Ru(0001), with a quarter layer of O in hcp hollows (2×2), O atom (bonded to C, and to Ru of the surface) of intact adsorbed acetone, coverage 0.99 per nm² by RPBE ΔSCF on r2SCAN+rVV10 geometries => O 1s core-level binding energy relative to E_F (calibrated against one experimental peak) 531.84 eV
adsorbate-free Mo(110), O atom (bonded to N, and to 2 Mo of the surface) of intact adsorbed NO, at a coverage of 0.89/nm² by r2SCAN ΔSCF on r2SCAN+rVV10 geometries => O 1s core-level binding energy relative to E_F (calibrated against one experimental peak) 531.33 eV
α-cristobalite SiO2(101) with 4.9 single silanols per nm², O atom (in Cl3HHfInO2; bonded to H and In; accepting an H bond from O) of the adsorbed product of the step In-O-H* + HfCl4 → In-O-HfCl3* + HCl (earlier: InMe3 binds at O-H and loses Me as CH4, then H2O replaces the grafted group's Me with OH, releasing CH4 (twice)), coverage 0.61 per nm² by HSE06 ΔSCF on r2SCAN+rVV10 geometries (remark: its lab check passed, but had no case like this; the product may have lower forms) => O 1s binding energy (referenced to the vacuum level of the adsorbate-free surface, calibrated to one measured line) 537.70 eV, O 1s CLS relative to the substrate component -0.25 eV
metal-insulator-metal stack of amorphous HfO2 and amorphous SiO2 with TiN(001) electrodes (oxygen excess of 1.7 nm⁻²), O atom (bonded to 2 Hf at 2.03 to 2.13 Å and 1 Ti at 2.08 Å; 2.8 Å from the defect's centre; 2.1 Å into the amorphous HfO2 from the electrode's outer plane) at an O vacancy (2.1 Å into the amorphous HfO2 from the electrode's outer plane) in a stack by LAK ΔSCF on r2SCAN geometries (remark: atoms' shifts narrowly missed their lab check; one small model of the interface; includes a wider rearrangement of the stack; atoms move off their sites; the oxide's binding energies are probably too high) => O 1s core-level binding energy referenced to E_F and calibrated against one experimental peak 530.54 eV
amorphous Al2O3 with 7.2 OH per nm², O atom (in C2F3O2; bonded to C, and to Al of the surface) of reacted CF3COOH (split into C2F3O2 (on Al) and H (on O)), coverage 0.90 per nm² by r2SCAN ΔSCF on r2SCAN+rVV10 geometries (remark: its lab check passed, but had no case like this; one small patch, and a learned potential made the glass; the surface is metastable, as it has a lower form; other products may be lower) => O 1s binding energy (referenced to the vacuum level of the adsorbate-free surface, calibrated to one measured line) 537.92 eV, O 1s CLS relative to the substrate component 1.89 eV, initial-state component of the O 1s binding energy shift with respect to the substrate line 1.25 eV, ΔBE_final(O 1s) vs. substrate peak 0.64 eV
Ir(111) surface with a 1/4 ML (2×2) oxygen overlayer in fcc hollow sites, surface O atom (bonded to 2 Ir, and to Si of the adsorbate; 0.5 Å above the adsorbate-free surface's top heavy atom) beside intact adsorbed SiH2, at a coverage of 0.98/nm² by RPBE ΔSCF on r2SCAN+rVV10 geometries (remark: its lab check passed, but had no case like this; at best metastable, as a reacted form is lower; a bond of the surface opens) => O 1s core-level binding energy relative to E_F (calibrated against one experimental peak) 529.82 eV
clean NiAl(110), O atom (in C5O5W; bonded to C; one of 4 alike) of reacted W(CO)6 (split into C5O5W (on Al and Ni) and CO (on Ni)), at a coverage of 1.08/nm² by RPBE ΔSCF on r2SCAN+rVV10 geometries (remark: its lab check passed, but had no case like this; other products may be lower) => O 1s core-level binding energy relative to E_F (calibrated against one experimental peak) 532.35 eV
F-terminated rutile TiO2(110) (terminal F: 5.2 nm⁻², bridging F: 5.2 nm⁻²) by PBEsol ΔSCF on r2SCAN+rVV10 geometries (remark: its lab check passed, but had no case like this; one of several forms of this termination; the surface is metastable, as it has a lower form) => oxygen 1s ionisation energy (interior line, approx. 5 Å below the surface, relative to vacuum, calibrated against a single measured line) 537.04 eV